Computed values

compound & symmetry & case & functional & calculated band gap [eV] & measured \\
\hline
O3RbSb & No. 148 & start: r²SCAN & GW (G0W0 from r2SCAN) & 5.46 & - \\
Li6ThZr2N6 & P-31m & - & HSE & 3.05 & - \\
Ba3Pd2Te & No. 59 & - & r2SCAN+rVV10 & 0.00 & - \\
LaP & No. 194 & - & HSE & 0.30 & - \\
Mg4O5Zn & No. 139 & - & HSE & 4.65 & - \\
LaRu4Si4Y & No. 129 & - & r²SCAN & 0.00 & - \\
α-AlF3 & No. 167 & - & an optimally tuned hybrid & 14.54 & band gap 11.0 eV (approximate value) \\
Sc7Ga(AsO4)8 & C2/m & - & r²SCAN & 3.72 & - \\